Calculated properties

compound; space group; method; result; measured
LiCd4Zn6InS12; #10; hybrid DFT (HSE06); "calculated minimum vertical gap between the valence and conduction bands 2.42 eV; calculated band-gap energy (incl. SOC) 2.42 eV"; -
CrB2O6; #4; hybrid DFT (HSE06); calculated minimum vertical gap between the valence and conduction bands 3.99 eV; -
RaAgBiTe3; #63; r2SCANh; "calculated minimum vertical gap between the valence and conduction bands 1.83 eV; calculated density 7.45 g/cm³; energy above the lowest-energy combination of other phases -3 meV atom⁻¹"; -
Cu2ZnSiSe4; P-421m; hybrid DFT (HSE06); "calculated minimum vertical gap between the valence and conduction bands 1.64 eV; calculated band-gap energy (incl. SOC) 1.58 eV"; Cu2ZnSiSe4 (wurtz-stannite, Pmn21): smallest direct gap = 2.35 eV (300 K), band gap = 2.2 eV (300 K, indirect)
Zr2O3Te; Pca21; hybrid DFT (HSE06); calculated minimum vertical gap between the valence and conduction bands 1.51 eV; -
CuSi2N3; #36; hybrid DFT (HSE06); calculated minimum vertical gap between the valence and conduction bands 3.76 eV; -
Cs4(SO4)Te; #26; hybrid DFT (HSE06); "calculated minimum vertical gap between the valence and conduction bands 3.18 eV; calculated density 4.10 g/cm³; energy above the lowest-energy combination of other phases 12 meV atom⁻¹"; -
β-CsBiS2; -; hybrid DFT (HSE06); "calculated minimum vertical gap between the valence and conduction bands 2.50 eV; calculated band-gap energy (incl. SOC) 2.10 eV"; band gap = 1.43 eV (β, CsSbS2 type)